Simulation summary

1. Hf₂Ni₂Sn(101) surface in P4₂/mnm, no. 136, film 9.7 angstroms in thickness: HSE03 work function 3.82 eV